Computed values

| crystal | symmetry | method | incompressibility [GPa] |
|---|---|---|---|
| CrIr | No. 187 | DFT-r2SCAN | 221 |
| VMnRuAl | F-43m | DFT-r2SCAN | 161 |